Simulation summary

NV⁻ in diamond (ε = (0, 0, +1)%, [¹³C] = 0.8%)
functional: PBE (216 sites) and PyCCE
contact coupling a of ¹³C at C1: 119 MHz
nuclear memories per centre: 0.283
Ramsey time T2*: 2.35 µs
Hahn-echo time T2: 1.23 ms